First-principles data

Crystal, Functional, Remark, Result
Pt(111) on La2O3(0001) (A-type sesquioxide structure), r2SCAN+rVV10, this method failed a lab check: a work of adhesion's change between two substrates, contact angle 110 degrees
Sn(100)/TaN(001) (rock salt type), r2SCAN+rVV10, -, contact angle 0 degrees; spacing 2.71 Å
Pt3Sn(111) on TiN(001) (rock salt structure), r2SCAN+rVV10, -, contact angle 75.5 degrees; spacing 2.44 Å